{"formula": "gaseous CoCl2(OMe2)", "case": "name: dichloro(dimethyl ether)cobalt", "xc": "ωB97X-D3(BJ)", "center–ligand internuclear distance R(Co–Cl) [angstrom]": 2.157, "d(Co–O) [angstrom]": 2.055, "Cl-Co-Cl bond angle [degrees]": 151, "smallest Cl–Co–O bond angle [degrees]": 103, "largest Cl–Co–O bond angle [degrees]": 105}